{"formula": "amorphous InGaZnO4 of low density (4.75 g/cm³)", "case": "O atom (bonded to 2 Ga and 1 Zn; 2.58 Å from the defect) at an O vacancy (charge +2; the missing O was bonded to 2 In and 1 Ga; nearest metals In at 2.2 Å, Ga at 2.3 Å, Zn at 2.8 Å and In at 3.3 Å)", "xc": "r²SCAN", "remark": "not checked against measurements; a learned potential made the glass; includes a lasting rearrangement of the glass; without the cell's charged background, about 0.2 eV higher per unit of positive charge; with the core hole its sign may differ", "ΔE_B(O 1s, initial state) with respect to the pristine-film O average [eV]": 0.33, "initial-state contribution to the O 1s binding energy shift, referenced to the same atom with no defect present [eV]": 0.23}